With DFT-HSE06, we obtain for a (11$\bar{2}$0) slab of MgAuP (space group P3m1, trigonal) (8.2 Å film) (remark: doubtful: this k-mesh is coarse for a metal) an ionization potential of 4.54 eV. With DFT-PBEsol, we obtain for Al substituting for Ni in NiBi (space group Cmcm) (1 in 12) an electronic density of states near the Fermi level (within about 0.4 eV) of 0.627 states/eV per atom. Calculations on Rh4MnNiSe12 (space group P-1) with DFT-PBEsol yield an electronic density of states near the Fermi level (within about 0.4 eV) of 0.425 states/eV per atom, a spin polarization near E$_F$ of -14.36 %, a maximum spin magnetic moment on a single atom of 1.194 μ_B and a mixing energy relative to Rh$_2$NiSe$_6$ and Rh$_2$MnSe$_6$ in the C2/m structure of -2.310 meV/atom. Calculations on a (100) slab of Be$_2$Y$_2$SiO$_7$ (space group P$\bar{4}$2$_1$m, tetragonal) (10.9 Å film) with r²SCAN+D3(BJ) yield a surface energy per unit area of 1.66 J m-2. Calculations on TaW$_2$B$_6$ (space group R$\bar{3}$m, rhombohedral) with MACE-MPA-0 (machine-learned potential) yield a formation enthalpy of -0.29 eV per atom. Calculations on CaHgSn (space group P63mc) with DFT-r2SCAN yield a mean atomic volume of 26.3 Å³/atom. With r²SCAN+SOC, we obtain for Au substituting for Ag (next to 8 Ag and 4 Sn) in Ag5Sn2 (space group P-1) (1 in 20) (remark: doubtful: it includes the strain energy of another functional's geometry) an energy of substitution of -0.17 eV. With DFT-PBEsol, we obtain for a (11$\bar{2}$0) slab of CrTi$_2$MoN$_4$ (space group P3m1, trigonal) (4.2 Å film) an average nearest-neighbor distance of 1.967 Å, a separation of the film's two opposite outermost atomic planes of 2.780 Å and a shortest interatomic distance of 1.869 Å.